First-principles data

According to r²SCAN+rVV10, the reaction Ru(EtCp)2 → Ru(EtCp)* + EtCp* (Ru(EtCp)2 = bis(ethylcyclopentadienyl)ruthenium) at a full inhibitor layer of 1-hexene (bound by BuCHCH2 → C6H11* + ½ H2; 2.7 per nm²), less one molecule per cell, on bare Cu(111) (1.48 nm² cell) (remark: not checked against measurements; from a constrained structure, not a true saddle; the inhibitors move aside, over an unknown barrier) has a transition-state energy relative to the separated reactants of 0.72 eV and a transition-state energy relative to the adsorbed state of 1.97 eV.

According to ωB97M-V//r²SCAN+rVV10, the reaction O-[C4H11Si]* + MoO2Cl2 → O-MoOCl2(O[C4H11Si])* at a full inhibitor layer of butylsilane (bound by SiH3(nBu) + H* → SiC4H11* + H2; 2.7 per nm²) on a-Al₂O₃ (7.2 OH/nm²) (1.11 nm² periodic slab model) (remark: not checked against measurements; from a constrained structure, not a true saddle; one patch of a glass that a learned potential made; the slab has a lower form) has a transition-state energy relative to the separated reactants of 0.18 eV and a transition-state energy relative to the adsorbed state of 1.01 eV.

At the RPBE//r²SCAN+rVV10 level, the reaction Hf(MeCp)2Me2 → Hf(MeCp)2Me* + Me* (Hf(MeCp)2Me2 = dimethylbis(methylcyclopentadienyl)hafnium) on Ru (0001), bare (1.57 nm² periodic slab model) (remark: r2SCAN+rVV10 missed its lab check on barriers; a higher saddle may lie on the way; a lower path may exist) shows a transition-state energy relative to the separated reactants of 1.26 eV.

At the optB88-vdW//r²SCAN+rVV10 level, the reaction Mo(C6H6)2 → C12H11Mo* + H* (by C-H scission) at a full inhibitor layer of aniline (bound by aniline → C6H6N* + ½ H2; 2.7 per nm²), less one molecule per cell, on W (110), bare (1.48 nm² periodic slab model) (remark: not checked against measurements; a spectator ligand has slipped on or left its metal; a structure isn't fully relaxed; an unconfirmed saddle; other bonds change too) shows a transition-state energy relative to the separated reactants of -1.31 eV and a shift of the transition-state energy by the inhibitor, inhibited less uninhibited surface, each at its best site of 1.55 eV.

According to ωB97M-V//r²SCAN+rVV10, the reaction O-H* + Ru(tmm)(CO)3 → O-Ru(CO)3(tmm·H)* (Ru(tmm)(CO)3 = tricarbonyl(trimethylenemethane)ruthenium) at a full inhibitor layer of 1,3-diisopropylimidazol-2-ylidene (bound by IiPr + H* → C9H17N2*; 0.7 per nm²) on SiOCH, modeled as methylated amorphous SiO₂ with 2.8 Si-CH₃ and 1.4 OH per nm² (1.45 nm² periodic slab model) (remark: not checked against measurements; one patch of a glass that a learned potential made; the slab may have a lower form) has a transition-state energy relative to the separated reactants of 2.25 eV, a transition-state energy relative to the adsorbed state of 2.85 eV, a shift of the transition-state energy by the inhibitor, inhibited less uninhibited surface, each at its best site of 1.62 eV and a final-state energy with products adsorbed, relative to reactants at infinite separation of 0.92 eV.

At the optB88-vdW//r²SCAN+rVV10 level, the reaction [C6H5O]* + Ru(EtCp)2 → EtCp* + [C6H5O]Ru(EtCp) (Ru(EtCp)2 = bis(ethylcyclopentadienyl)ruthenium) at a full inhibitor layer of phenol (bound by phenol → C6H5O* + H*; 1.7 per nm²), less one molecule per cell, on non-crystalline Si₃N₄ with 4.3 surface NH₂ and 4.3 surface NH per square nanometer (1.16 nm² periodic slab model) (remark: not checked against measurements; from a constrained structure, not a true saddle; its edge-sharing tetrahedra may be unusually reactive; one patch of a glass that a learned potential made; the slab has a lower form) shows a transition-state energy relative to the separated reactants of 3.85 eV and a transition-state energy relative to the adsorbed state of 5.35 eV.

At the rev-vdW-DF2//r²SCAN+rVV10 level, the reaction O-H* + Hf(NMe2)4 → O-Hf(NMe2)3* + HNMe2 (Hf(NMe2)4 = tetrakis(dimethylamido)hafnium) at a full inhibitor layer of benzotriazole (bound by benzotriazole + OH* → C6H4N3* + H2O; 4.2 per nm²) on a-HfO₂ (6.7 OH/nm²) (1.19 nm² periodic slab model) (remark: not checked against measurements; a higher saddle may lie on the way; a surface atom is drawn up, over an unknown barrier; an unconfirmed saddle; one patch of a glass that a learned potential made) shows a transition-state energy relative to the separated reactants of 2.51 eV, a transition-state energy relative to the adsorbed state of 3.23 eV and a shift of the transition-state energy by the inhibitor, inhibited less uninhibited surface, each at its best site of 4.18 eV.

At the rev-vdW-DF2//r²SCAN+rVV10 level, the reaction MoCl5 → MoCl4* + Cl* at a full inhibitor layer of phenylphosphonic acid (bound by PhPO3H2 → PC6H6O3* + ½ H2; 4.5 per nm²) on TiN (100), bare (1.78 nm² periodic slab model) (remark: not checked against measurements; the top may be a constrained point on the way into the layer) shows a transition-state energy relative to the separated reactants of 0.28 eV and a shift of the transition-state energy by the inhibitor, inhibited less uninhibited surface, each at its best site of 5.11 eV.

According to optB88-vdW//r²SCAN+rVV10, the reaction [C4H10O3P]* + Ru(tmm)(CO)3 → [C4H10O3P]Ru(tmm)(CO)2* + CO (Ru(tmm)(CO)3 = tricarbonyl(trimethylenemethane)ruthenium) at a full inhibitor layer of butylphosphonic acid (bound by BuPO3H2 → PC4H10O3* + ½ H2; 5.4 per nm²) on Co (0001), bare (1.47 nm² periodic slab model) (remark: not checked against measurements; a structure isn't fully relaxed; from a constrained structure, not a true saddle) has a transition-state energy relative to the separated reactants of 6.38 eV and a transition-state energy relative to the adsorbed state of 6.83 eV.

At the optB88-vdW//r²SCAN+rVV10 level, the reaction Al(iBu)3 → Al(iBu)2* + iBu* (Al(iBu)3 = triisobutylaluminium) at a full inhibitor layer of aniline (bound by aniline → C6H6N* + ½ H2; 2.6 per nm²) on Mo (110), bare (1.54 nm² periodic slab model) (remark: not checked against measurements; from a constrained structure, not a true saddle) shows a transition-state energy relative to the separated reactants of 2.78 eV, a transition-state energy relative to the adsorbed state of 4.10 eV and a shift of the transition-state energy by the inhibitor, inhibited less uninhibited surface, each at its best site of 5.32 eV.